Calculated properties

* H-terminated Si(110) (apart from the reaction site), band of the antisymmetric B-Cl stretch of Cl bonded to B (one mode per cell) at the reacting site after the step BCl3(g) → BCl2* + Cl* (at two bonded surface atoms (bare Si and bare Si)), simulation cell of 1.3 nm²: r2SCAN+rVV10 (remark: the product may have lower forms) band position (harmonic approximation) 878 cm⁻¹, harmonic frequency of the deuterated isotopologue (D replacing H) 878 cm⁻¹
* NiSi in Pnma, #62, phosphorus interstitial migration, parallel to [010], the direction of highest diffusivity, in 1 bar PH3 + 1 bar H2, treated as a dilute solid solution with no compound phases, at equilibrium P replaces one Si and pushes it off its site: r2SCAN+rVV10 + harmonic transition-state theory on rescaled r2SCAN geometries and vibrations (remark: not checked against measurements; the lowest interstitial has a host atom off its site, which may take a high barrier to reach; in the undisturbed crystal it would dissolve less, bind to vacancies much more strongly and perhaps move faster; one saddle of the network is mostly a move of host atoms, with an assumed prefactor; reaching this path from the most stable site may cost more) log₁₀[Φ/(atoms m⁻¹ s⁻¹)] at 100 °C -33.9, log₁₀[Φ/(atoms m⁻¹ s⁻¹)] at 400 °C -8.8, log₁₀[Φ/(atoms m⁻¹ s⁻¹)] at 800 °C 3.1
* hydroxylated m-HfO2(001) slab with 7.6 bridge-bonded OH per nm² of surface, C atom (bonded to H, 2 C and Hf) of intact adsorbed HfCp(NMe2)3, coverage 0.95 × 10¹⁴ cm⁻²: HSE06 ΔSCF on r2SCAN+rVV10 geometries (remark: its lab check passed, but had no case like this; partly dissociated, with a bond stretched by over 18%; at best metastable, as a reacted form is lower) EB(C 1s) (adsorbate-free surface E_vac = 0, calibrated to one experimental line) 288.70 eV
* SiH4 adsorbed on the Mo(321) surface precovered with 5.4 × 10^14 Si atoms/cm², A = 1.11 nm²: rev-vdW-DF2 (remark: this method missed its lab check on clean surfaces; an adsorbed state may be short-lived; it may split as it lands) adsorbate binding energy (negative = attractive) -1.57 eV